Computed values

## SnGa4Se7 (Pc), uniaxially strained by +1% along [001]
PET-OMAD-S (machine-learned potential) results
strain energy: 0.367 meV/atom
σ (uniaxial, tension positive): 0.450 GPa

## HfSi7C8 (Pm)
GFN1-xTB (tight binding) results
remark: doubtful
hole conductivity effective mass (directional harmonic mean): 4.394 m₀

## ScGe2SbS5, sheet, +0.5% biaxial strain in its plane
HSE06 hybrid DFT results
computed band gap E_g: 1.18 eV

## hafnium nickel stannide half-Heusler
DFT (PBEsol) results
G_VRH: 84.96 GPa
polycrystalline Young's modulus (Hill): 212.3 GPa
elastic tensor component C11: 266.0 GPa
elastic tensor component C12: 78.88 GPa
elastic tensor component C44: 79.67 GPa
experiment: shear modulus 65.9 GPa (half-Heusler, isotropic polycrystal, printed as c44, RUS), Young's modulus 161.1 GPa (half-Heusler, polycrystal, hot-pressed, RUS)